Calculated properties

B-doped layered hexagonal AlN (8.33% of cation sites, layers held flat), clamped to the wurtzite phase's (0001) plane at -1% biaxial strain, one quasi-random Al44B4N48 cell | PBEsol (remark: not checked against measurements) | film energy relative to the wurtzite-type film: 435.7 meV per formula unit
hexagonal Mg3Pd (P63/mmc), r2SCAN structure | LAK + Boltzmann transport with a constant mean free path (remark: the same calculation in r2SCAN missed its lab check) | Hall carrier concentration nH at 295 K (from the magnitude of the mean RH): 45.6 ×10²² cm⁻³ | Hall mobility at 295 K normalized to a 1 nm mean free path: 0.143 cm²/(V s)